[r²SCAN-D4//PBE0-D3(BJ)] gas-phase reaction AlCl2(OPh) → AlCl2 + OPh (remark: not checked against measurements): BDE_298 = 374.0 kJ mol⁻¹
[PBE0-D3(BJ)] gas-phase reaction SiCl2(AsH3) → SiCl2 + AsH3 (remark: not checked against measurements): BDE_298 = 33.7 kJ mol⁻¹, entropy change of the reaction at 298 K and 1 bar = 129 J/(mol K)
[ωB97M-V//PBE0-D3(BJ)] the gas-phase reaction SnMe3(NCO) → SnMe3 + NCO (remark: not checked against measurements): BDE_298 = 405.4 kJ mol⁻¹, reaction Gibbs free energy at 298 K and 1 bar = 361 kJ mol⁻¹, reaction Gibbs free energy at 500 K and 1 bar = 329 kJ mol⁻¹, reaction Gibbs free energy at 700 K and 1 bar = 297 kJ mol⁻¹
[ωB97M(2)//PBE0-D3(BJ)] gas-phase reaction ZrCl(NMe2)3 → Zr(NMe2)3 + Cl (remark: not checked against measurements): BDE_298 = 528.4 kJ mol⁻¹
[ωB97M(2)//PBE0-D3(BJ)] gas-phase reaction BiH2(NiPr2) → BiH2 + NiPr2 (remark: not checked against measurements): BDE_298 = 162.1 kJ mol⁻¹
[ωB97M-V//PBE0-D3(BJ)] the gas-phase reaction CoCp(C4H6) → Co(C4H6) + Cp, C4H6: butadiene (remark: not checked against measurements; unsure, as CCSD(T) disagrees; a ground state's spin is unsure): BDE_298 = 382.4 kJ mol⁻¹, reaction Gibbs free energy at 298 K and 1 bar = 317 kJ mol⁻¹, reaction Gibbs free energy at 500 K and 1 bar = 272 kJ mol⁻¹, reaction Gibbs free energy at 700 K and 1 bar = 227 kJ mol⁻¹
[ωB97M-V//PBE0-D3(BJ)] gas-phase reaction Pt(thd)2 → Pt(thd) + thd, thd: 2,2,6,6-tetramethyl-3,5-heptanedionato (remark: not checked against measurements): BDE_298 = 470.2 kJ mol⁻¹, reaction Gibbs free energy at 298 K and 1 bar = 389 kJ mol⁻¹, reaction Gibbs free energy at 500 K and 1 bar = 333 kJ mol⁻¹, reaction Gibbs free energy at 700 K and 1 bar = 276 kJ mol⁻¹
[r²SCAN-D4//PBE0-D3(BJ)] gas-phase reaction TiCl3(OEt) → TiCl3 + OEt (remark: not checked against measurements): BDE_298 = 403.5 kJ mol⁻¹
[CCSD(T)//PBE0-D3(BJ)] gas-phase reaction Si(NMe2)3(OtBu) → Si(NMe2)3 + OtBu (remark: not checked against measurements): BDE_298 = 516.6 kJ mol⁻¹
[PBE0-D3(BJ)] gas-phase reaction SBr → S + Br (remark: not checked against measurements): BDE_298 = 255.0 kJ mol⁻¹, entropy change of the reaction at 298 K and 1 bar = 98 J/(mol K)
[r²SCAN-D4//PBE0-D3(BJ)] gas-phase reaction YCl2(NMe2) → YCl2 + NMe2 (remark: not checked against measurements): BDE_298 = 348.9 kJ mol⁻¹
[r²SCAN-D4//PBE0-D3(BJ)] gas-phase reaction GaMe2Cl → GaMe2 + Cl (remark: not checked against measurements): BDE_298 = 455.8 kJ mol⁻¹
[ωB97M-V//PBE0-D3(BJ)] gas-phase reaction AlMe2(NSi2H6) → AlMe2 + NSi2H6, NSi2H6: disilylamido (remark: not checked against measurements): BDE_298 = 491.7 kJ mol⁻¹, reaction Gibbs free energy at 298 K and 1 bar = 436 kJ mol⁻¹, reaction Gibbs free energy at 500 K and 1 bar = 398 kJ mol⁻¹, reaction Gibbs free energy at 700 K and 1 bar = 361 kJ mol⁻¹
[CCSD(T)//PBE0-D3(BJ)] gas-phase reaction Cu(nacnac)(vtms) → Cu(nacnac) + SiMe3(vinyl), nacnac: N,N'-dimethyl-2,4-pentanediiminato, vtms: vinyltrimethylsilane: BDE_298 = 150.8 kJ mol⁻¹
[r²SCAN-D4//PBE0-D3(BJ)] gas-phase reaction SbMe2Ph → SbMe2 + Ph (remark: not checked against measurements): BDE_298 = 264.6 kJ mol⁻¹
[PBE0-D3(BJ)] gas-phase reaction InCl2(NEt2) → InCl(NEt2) + Cl (remark: not checked against measurements): BDE_298 = 354.0 kJ mol⁻¹, entropy change of the reaction at 298 K and 1 bar = 145 J/(mol K)
[PBE0-D3(BJ)] gas-phase reaction Ru(EtCp)Me(CO)2 → RuMe(CO)2 + EtCp (remark: not checked against measurements): BDE_298 = 400.8 kJ mol⁻¹, entropy change of the reaction at 298 K and 1 bar = 230 J/(mol K)
[ωB97M(2)//PBE0-D3(BJ)] gas-phase reaction CHF3 → CF3 + H: BDE_298 = 445.4 kJ mol⁻¹
[ωB97M-V//PBE0-D3(BJ)] gas-phase reaction GeCl3(NHtBu) → GeCl3 + NHtBu (remark: not checked against measurements): BDE_298 = 328.3 kJ mol⁻¹, reaction Gibbs free energy at 298 K and 1 bar = 270 kJ mol⁻¹, reaction Gibbs free energy at 500 K and 1 bar = 229 kJ mol⁻¹, reaction Gibbs free energy at 700 K and 1 bar = 187 kJ mol⁻¹
[r²SCAN-D4//PBE0-D3(BJ)] gas-phase reaction AgCl(CO) → AgCl + CO (remark: not checked against measurements): BDE_298 = 136.5 kJ mol⁻¹
[ωB97M(2)//PBE0-D3(BJ)] the gas-phase reaction YCp2(vinyl) → YCp2 + vinyl (remark: not checked against measurements): BDE_298 = 342.8 kJ mol⁻¹
[ωB97M-V//PBE0-D3(BJ)] the gas-phase reaction SnH2(thf) → SnH2 + THF, thf: tetrahydrofuran (remark: not checked against measurements): BDE_298 = 70.6 kJ mol⁻¹, reaction Gibbs free energy at 298 K and 1 bar = 32 kJ mol⁻¹, reaction Gibbs free energy at 500 K and 1 bar = 4 kJ mol⁻¹, reaction Gibbs free energy at 700 K and 1 bar = -23 kJ mol⁻¹
[PBE0-D3(BJ)] the gas-phase reaction GeCl3(NEt2) → GeCl2(NEt2) + Cl: BDE_298 = 358.5 kJ mol⁻¹, entropy change of the reaction at 298 K and 1 bar = 144 J/(mol K)
[ωB97M(2)//PBE0-D3(BJ)] gas-phase reaction HfH2 → HfH + H (remark: not checked against measurements; spin-orbit coupling is treated only roughly): BDE_298 = 293.5 kJ mol⁻¹